Simulation summary

Calculations on ordered Cd0.6Hg0.4S in R3m with Stillinger-Weber (force field) (remark: without LO-TO splitting) yield a maximum zone-center phonon frequency (no LO-TO splitting) of 378 cm^-1.